With DFT-r2SCAN, we obtain for NaO7P2Rh (P21, No. 4) a hole mass (normal to the bc plane) of 3.7 m_e, a hole mass (along b) of 4.8 m_e and a hole mass (along c) of 7.8 m_e.
Calculations on C5H12CuN2O4 (P-1, No. 2) with r²SCAN+rVV10 yield a mean Bader basin volume (N) of 7.0 Å³, a mean Bader basin volume (H) of 6.0 Å³, a mean Bader basin volume (Cu) of 11.4 Å³, a mean Bader basin volume (C) of 8.0 Å³ and a mean Bader basin volume (O) of 14.3 Å³.
Calculations on BiNa2S4Sb (P2/m, No. 10) with DFT-r2SCAN yield an energy of formation of -0.81 eV/atom.
Calculations on C10H8N6O4Tl2 (P21/c, No. 14) with r²SCAN+rVV10 yield an energy of formation of -0.12 eV/atom.
Calculations on full-Heusler HfNi2Sn with DFT-r2SCAN yield an electrons per atom (filled shells, Ni 3d) of 8.9, a band centre from the Fermi level (filled shells, Ni 3d) of -2.08 eV, an electrons per atom (filled shells, Hf 5d) of 3.3, a band centre from the Fermi level (filled shells, Hf 5d) of -3.08 eV, an electrons per atom (filled shells, Sn 5s) of 1.3 and a band centre from the Fermi level (filled shells, Sn 5s) of -8.96 eV.
With r²SCAN shifted to the HSE06 gap, we obtain for BaGe2O7Ti (C2, No. 5) a refractive index at 589 nm (along b) of 1.95, a refractive index at 589 nm (at 18° from c) of 1.98 and a refractive index at 589 nm (at 25° from a) of 2.00.
With r²SCAN+rVV10, we obtain for La3YSb3 (C2) a resistivity times mean free path along worst axis of 30.7 ×10⁻¹⁶ Ω m².
With DFT-r2SCAN, we obtain for Ir3V (Pmmn, No. 59) a mean Bader basin volume (V) of 8.4 Å³ and a mean Bader basin volume (Ir) of 15.6 Å³.
With DFT-r2SCAN, we obtain for Cu3PO4 (cuprous phosphate) (I-42m, No. 121) an electrons per atom (filled shells, Cu 3d) of 9.9, a band centre from the Fermi level (filled shells, Cu 3d) of -1.02 eV, an electrons per atom (filled shells, P 3p) of 1.1, a band centre from the Fermi level (filled shells, P 3p) of -8.67 eV, an electrons per atom (filled shells, O 2p) of 5.1 and a band centre from the Fermi level (filled shells, O 2p) of -6.64 eV.
Calculations on Sr3RhSn2 (Pnma) with DFT-r2SCAN yield a calculated band gap with spin-orbit coupling of 0.00 eV.
Calculations on Si7Y4 (Pmm2, No. 25) with DFT-r2SCAN yield an interband ε2 (0.5 eV) of 79, an interband ε2 (0.75 eV) of 50, an interband ε2 (1 eV) of 38, an interband ε2 (1.25 eV) of 33, an interband ε2 (1.5 eV) of 26 and an interband ε2 (2 eV) of 21.
With r²SCAN+rVV10, we obtain for As2GeLa6Se3 (C2/m, No. 12) an elastic constant (C44) of 71.3 GPa, an elastic constant (C55) of 33.9 GPa, an elastic constant (C66) of 29.8 GPa, an elastic constant (C15) of 20.2 GPa, an elastic constant (C25) of -9.9 GPa and an elastic constant (C35) of -7.2 GPa.
Calculations on K2ZrTeS2 (Cmcm) with r²SCAN+rVV10 shifted to the HSE06 gap yield a refractive index at long wavelengths of 2.31, an electronic permittivity of 5.36, a refractive index at 589 nm of 2.58, a birefringence at long wavelengths of 0.227, a birefringence at 589 nm of 0.333 and an onset of direct absorption at 1 per μm of 2.36 eV.
With r²SCAN+rVV10, we obtain for C22H14O3 (P-1, No. 2) a mean Bader basin volume (C) of 10.6 Å³, a mean Bader basin volume (H) of 6.4 Å³ and a mean Bader basin volume (O) of 17.1 Å³.
Calculations on HfV2 (I4122, No. 98) with DFT-r2SCAN yield a reflectance (450 nm) of 58 %, a reflectance (550 nm) of 59 %, a reflectance (633 nm) of 58 % and a reflectance (650 nm) of 58 %.
Calculations on ZnMnScS4 (Imma) with DFT-r2SCAN yield a site moments (Mn) of 3.77 μB.